Al5 Cu5 Sr2 (Cmmm, No. 65) by r2SCAN meta-GGA => volume per atom 17.5 Å3/atom
Au2 Ba1 Bi2 (P21/m, No. 11) by r2SCAN+rVV10 => volume per atom 28.4 Å3/atom